We ran optB88-vdW on S substituting for N (next to 3 V and 3 Zr) in ZrV2CN2 (P3m1) (25% S) and found that its density of states within about 0.4 eV of the Fermi energy is 0.673 states/eV per atom. When a phosphorus-for-oxygen substitution (P(O)) (site 1 of 4) in monoclinic ordered Ge0.25Si0.75O2 (P2/m, no. 10) (x_P = 6.25%) is calculated with PBEsol (remark: doubtful), the calculated occupied-unoccupied gap is 0.143 eV. We ran vdW-DF-C09 on rhombohedral AuCrO2(11-20) surface (R-3m, no. 166) (d_slab = 6.1 Å) and found that its conduction band minimum below the vacuum level is 4.22 eV. When monoclinic TiVSi4(001) surface (P2/c, no. 13) (d_slab = 5.8 Å) is calculated with PBE, the density of states within about 0.2 eV of the Fermi energy is 0.621 states/eV per atom. When a (110)-oriented surface of tetragonal gallium tantalate (GaTaO4) (I4_1/amd, no. 141) (d_slab = 6.8 Å) is calculated with optB88-vdW, the ionisation energy is 7.74 eV. We ran PBEsol on a sulfur-for-nitrogen substitution (S(N)) in cubic aluminum nitride (AlN) (F-43m, no. 216) (1-in-27 replacement) and found that its a-axis length is 4.410 angstrom, its ⟨d⟩ from the doped site to its 4 NNs is 2.206 angstrom and its relative change in mean atomic volume is 2.223 %. We ran PBE on monoclinic Pb12S10TeSe (C2/m, no. 12) and found that its average bond length from Se to its 6 closest atoms is 3.083 angstrom and its average bond length from Te to its 6 closest atoms is 3.167 angstrom. We ran PBEsol on a neutral silicon-site vacancy (V(Si)) (site 2 of 2) in tetragonal ordered Hf0.5Zr0.5SiO4 (I-4, no. 82) (24-atom simulation cell) and found that its average outward breathing displacement of the defect's nearest neighbours is 0.196 angstrom and its maximum change in position of a host atom is 0.207 angstrom. We ran PBE+D3(BJ) on a fluorine-for-oxygen substitution (F(O)) in orthorhombic tin monoxide (SnO) (Pmn2_1, no. 31) (doped with 6.25% fluorine and biaxially strained by -0.5% in the (010) plane) and found that its a-axis length is 3.334 angstrom, its b is 5.688 angstrom, its c-axis lattice parameter is 3.848 angstrom, its ⟨d⟩ from the doped site to its 3 NNs is 2.377 angstrom and its relative change in mean atomic volume is -0.794 %. In the lab, GaTe (C2/m) shows a band gap of 1.66 eV (layered, 300 K). When monoclinic gallium telluride is calculated with HSE06@PBE, the calculated lowest direct bandgap is 1.596 eV. When rhombohedral PbSnTe2(11-20) surface (R-3m, no. 166) (d_slab = 6.8 Å) is calculated with PBEsol, the mean NN distance is 3.076 angstrom, the slab thickness d between the centres of the outermost atoms is 4.310 angstrom and the shortest interatomic distance is 3.048 angstrom. We ran PBEsol on Ba2YNbO6 (Fm-3m) and found that its ΔEf is -3.19 eV per atom.